First-principles data

nickel monoboride (NiB) (Cmcm), copper substituting for nickel, doped with 25% copper by WC -> density of states N(E) averaged over approximately EF ± 0.4 eV 0.388 states/eV per atom
PdCuSn₂ (R3) by DFT-r2SCAN -> density of states N(E) averaged over approximately EF ± 0.4 eV 0.370 states/eV per atom
Nb₂CN (R-3m), titanium substituting for niobium, doped with 7.14% titanium by DFT-PBE -> density of states N(E) averaged over approximately EF ± 0.4 eV 0.340 states/eV per atom
TaNb2N3 (Amm2) by DFT-r2SCAN -> density of states N(E) averaged over approximately EF ± 0.4 eV 0.104 states/eV per atom
NbReSi (P31m), As substituting for Si (6-fold site), 1 in 9 by DFT-PBE -> density of states N(E) averaged over approximately EF ± 0.4 eV 0.512 states/eV per atom
hexagonal barium cobaltate, neutral cobalt-site vacancy, calculated in a cell of 30 atoms by DFT-PBEsol -> density of states N(E) averaged over approximately EF ± 0.4 eV 0.482 states/eV per atom, spin polarization near the Fermi level -72.91 %, net spin magnetic moment per cell 8.999 Bohr magnetons, max. atomic spin moment ms 1.286 Bohr magnetons
rock-salt yttrium monosulphide, neutral sulfur-site vacancy, calculated in a cell of 32 atoms by DFT (LDA) -> density of states N(E) averaged over approximately EF ± 0.4 eV 0.487 states/eV per atom
NiAg3 (Pm-3m) by rSCAN (remark: doubtful) -> density of states N(E) averaged over approximately EF ± 0.4 eV 0.564 states/eV per atom